First-principles data

[G0W0@r²SCAN] ScGeTe3 (R-3), start: r²SCAN, carriers: electrons (remark: or more): G₀W₀ conduction-band effective mass in the heavy-mass direction = 50 m_0